crystal  symmetry  system  functional  remark  result
PdCa3Ba  I4mm, #107  -  r2SCAN+rVV10  -  nearest neighbours (Ca–Pd) 2.79 Å; nearest neighbours (Ba–Pd) 3.08 Å
AlAuS2  P63/mmc, #194  (10-10)-oriented surface, terminated by AuS2 over 2 Al  r2SCAN  -  computed gap at face 1.82 eV
monoclinic zirconium(IV) oxide  -  Mg-Hf pair (MgZr–HfZr)  HSE06  -  transition level above valence band (0/-2) 1.34 eV; transition level below conduction band (0/-2) 3.86 eV
theta-aluminum(III) oxide  -  N-Hf pair (NO–HfAl)  r2SCAN  -  transition level above valence band (+2/+1) -0.25 eV; transition level above valence band (+1/0) 0.79 eV; transition level above valence band (0/-1) 5.27 eV; transition level above valence band (-1/-2) 5.53 eV
NdB3O6  C2/c  Co substituting for Nd  r2SCAN with HSE06 band edges  -  zero phonon line (hole capture at charge -2) 5.44 eV; relaxation energy (hole capture at charge -2) 0.89 eV; mean phonon energy (hole capture at charge -2) 96 meV; classical barrier to nonradiative capture (hole capture at charge -2) 5.78 eV; emission peak if radiative (hole capture at charge -2) 4.54 eV; emission width at 300 K (hole capture at charge -2) 0.71 eV
calcium metavanadate  C2/m, #12  substitutional La impurity at the Ca site (La(Ca))  HSE06  -  transition level above valence band (+1/0) 3.66 eV; transition level below conduction band (+1/0) 0.84 eV
V4MgO8  C2, #5  (001)-oriented surface, terminated by V2O2 over O  r2SCAN+U  -  empty surface states below conduction bottom 0.23 eV; tensile surface stress averaged over directions 0.4 N/m
MoZnSr2O6  I4/m, #87  substitutional Al impurity at the Zn site (AlZn)  r2SCAN with HSE06 band edges  further charges may be stable  zero phonon line (hole capture at charge 0) 3.11 eV; relaxation energy (hole capture at charge 0) 0.75 eV; mean phonon energy (hole capture at charge 0) 75 meV; lower bound on the Huang Rhys factor (hole capture at charge 0) 10.0; classical barrier to nonradiative capture (hole capture at charge 0) 1.88 eV; emission peak if radiative (hole capture at charge 0) 2.37 eV
Li2Ta4O11  R-3c  (10-14) surface, ending in O (out of TaO2) over Li, TaO (out of TaO2) and O, from the bulk band edges  HSE06  -  ionization potential 7.07 eV
V2SnSrO8  C2/c, #15  Sr vacancy (Vac(Sr))  r2SCAN with HSE06 band edges  further charges may be stable  unpaired electrons (charge +2) 0.00; unpaired electrons (charge 0) 0.00; unpaired electrons (charge -1) 1; unpaired electrons (charge -2) 0.00
GaCo3  Fm-3m, #225  (100)-oriented surface, terminated by a half layer of Co over CoGa  r2SCAN  -  surface energy 2.29 J/m²
cubic Y2O3  Ia-3  Zn on Y's site  HSE06  the host may rearrange around Zn_Y(+2); another spin is within 0.1 eV  net spin moment (charge +2) 3 μB